Simulation summary

r²SCAN run on wurtzite MgO (P63mc), (11-20) surface, 5.0 Å film finished: E_vac − E_CBM = 2.20 eV; vs observed: MgO (Fm-3m): electron affinity = 1.2 eV
HSE06@PBE run on beta-GaSe (P63/mmc), sheet, 2 layers finished: E_vac − E_CBM = 3.50 eV; vs observed: GaSe (phase not stated): electron affinity = 3.35 eV
HSE06@PBE run on α-CsHF2 (I4/mcm), (100) surface, 15.3 Å film finished: E_vac − E_CBM = 0.85 eV
PBE0@PBE run on AlN, (10-10) surface, 13.5 Å film finished: E_vac − E_CBM = 2.25 eV; vs observed: AlN (P63mc): electron affinity = 1.9 eV